Calculated properties

| Formula | Space group | System | Method | Remark | Result |
|---|---|---|---|---|---|
| InGaZnO4 | P2/m | Ag on Ga's site, with its cations ordered, net spin 1 μB at charge +1 and 0 μB at charge 0 | DD-r2SCAN | such values missed their lab check | Franck–Condon relaxation energy in charge state +1 after a vertical transition from charge state 0 0.87 eV; electron–phonon coupling strength (Huang–Rhys factor) in charge state +1, from the geometry of charge state 0 39; effective phonon energy ħΩ in charge state +1, along the +1/0 configuration coordinate 17 meV; Franck–Condon relaxation energy in charge state 0 after a vertical transition from charge state +1 1.16 eV; electron–phonon coupling strength (Huang–Rhys factor) in charge state 0, from the geometry of charge state +1 44; effective phonon energy ħΩ in charge state 0, along the +1/0 configuration coordinate 22 meV |
| amorphous SiO2 | - | one HF molecule, at one cell's bottleneck, in a ring of 9 Si and 9 O atoms, centred 2.19 Å from the nearest atom of the undisturbed glass, closest contact H to O 1.76 Å | r2SCAN on r2SCAN+rVV10 geometries | not checked against measurements; a learned potential made the glass | percolation barrier for permeation through the glass, measured from the free gas 0.21 eV; percolation barrier for diffusion through the glass, measured from the deepest site 0.59 eV |